Simulation summary

With HSE06, we obtain for LiNbO3-type zinc metagermanate [R3c] a unit-cell parameter a of 5.012 Å, a cell length c of 13.05 Å, a mass per unit volume of 6.527 g/cm³, a mean nearest-neighbor separation of 1.891 Å and an average distance between Ge and its 6 nearest neighbours of 1.908 Å. With PBEsol, we obtain for a Pt$_\text{Ni}^{×}$ center (site 5 of 5) in Fe$_{3}$PtNi$_{8}$ [P2/m] (24-atom cell, from the pure elements) an E$_{form}$ of 0.08 eV. Calculations on a neutral N interstitial in CaPdIn5 [P4/mmm] (28-atom cell) with vdW-DF2 yield a N(E) within ~0.4 eV of E$_{F}$ of 0.389 states/eV per atom. With optB88-vdW, we obtain for a F$_\text{i}^{×}$ center in Hf$_{4}$TaSe$_{10}$ [P$\bar{3}$m1] (45-atom cell) a N(E) within ~0.4 eV of E$_{F}$ of 0.239 states/eV per atom. Calculations on Ba$_{2}$SeH$_{2}$ [P$\bar{3}$m1] with PBEsol yield a B$_{0}$ of 34 GPa. Calculations on an Au$_\text{Cu}^{×}$ center (next to 12 Cu) in AuCu$_{7}$ [Fm$\bar{3}$m] (32-atom cell) with optB86b-vdW (remark: doubtful) yield a N(E) within ~0.4 eV of E$_{F}$ of 0.302 states/eV per atom. Calculations on HfZrTiTe$_{6}$ [P3m1] with HSE12s yield a N(E) within ~0.4 eV of E$_{F}$ of 0.206 states/eV per atom. With HSE12s, we obtain for Ca$_{2}$Ir$_{3}$PdGe$_{4}$ [P$\bar{4}$m2] a N(E) within ~0.4 eV of E$_{F}$ of 0.443 states/eV per atom. Calculations on Au substituting for Ni in CoNi2Ga6 [P-3m1] (1 in 8) with HSE12s yield a N(E) within ~0.4 eV of E$_{F}$ of 0.379 states/eV per atom. Calculations on Zr$_{5}$Sc$_{3}$Pb$_{8}$ [Cm] with HSE06 (remark: doubtful: it includes the strain energy of another functional's geometry) yield a heat of formation of -0.27 eV/atom. Calculations on the (110) surface of Mg2ZrRh [P4mm] (4.6 Å film) with PBEsol yield an E$_{vac}$ − E$_{F}$ of 3.80 eV. With r²SCAN+rVV10, we obtain for BaSrGa$_{4}$O$_{8}$ [P$\bar{3}$1m] a computed maximum gap around the Fermi energy of 3.468 eV and a computed energy gap between occupied and unoccupied states of 3.468 eV. Calculations on a Va$_\text{Fe}^{×}$ center (site 2 of 3) in Fe$_{3}$Co [I4/mmm] (32-atom cell, Fe-rich) with SevenNet-0 (machine-learned potential) yield an E$_{form}$ of 1.45 eV. Calculations on Ag substituting for Au (6-fold site) in Ba2Pt5Au5 [Pmmm] (1 in 10) with r²SCAN yield a substitutional energy of 0.25 eV. With PBEsol, we obtain for the anti-rutile dititanium nitride (110) surface (13.9 Å film) a surface energy σ of 2.70 J m⁻². With PBEsol, we obtain for the LaIr$_{2}$Al$_{3}$ (110) surface [Cmcm] (18.5 Å film) a surface energy σ of 1.73 J m⁻². With PBEsol, we obtain for a neutral Ag vacancy (site 2 of 5) in PtAg15 [P-6m2] (32-atom cell) a mean outward relaxation of the nearest neighbours around the defect of -0.021 Å and a largest host-atom relaxation distance of 0.052 Å. Calculations on a Ge$_\text{Al}$ center in Y$_{3}$AlN [Pm$\bar{3}$m] (1 in 7) with r²SCAN yield a N(E) within ~0.4 eV of E$_{F}$ of 0.399 states/eV per atom. With r²SCAN, we obtain for Cd substituting for Al (site 2 of 7) in MoAl4 [P1] (1 in 24) a unit-cell parameter a of 5.246 Å, a b-axis length of 5.243 Å, a cell length c of 9.260 Å, a ⟨d$_{NN}$⟩ (dopant site, 13-fold coordination) of 2.933 Å and a relative variation of the volume per atom of 1.415 %. With PBEsol, we obtain for MnFeAl [P4/nmm] a N(E) within ~0.2 eV of E$_{F}$ of 0.991 states/eV per atom, a spin polarisation in the vicinity of the Fermi level of 32.23 % and a largest atomic spin magnetic moment of 1.752 μB. With optB88-vdW, we obtain for the BaScAs (101) surface [P4/nmm] (7.9 Å film) a computed energy gap of 0.00 eV. Calculations on the MgCu$_{2}$SnSe$_{4}$ (110) surface [Pmn2$_{1}$] (10.6 Å film) with HSE06 yield a computed lowest direct band-gap energy E$_{dir}$ of 1.642 eV. Calculations on a sheet of Sn2PtSe6 [C2/m] (1 layer) with optPBE-vdW yield an ionization energy of 5.83 eV. With r²SCAN, we obtain for an I$_\text{Se}$ center (site 6 of 6) in TiSnTaSe$_{6}$ [P3m1] (1 in 24) (remark: doubtful: it includes the strain energy of another functional's geometry) a substitutional energy of -0.06 eV.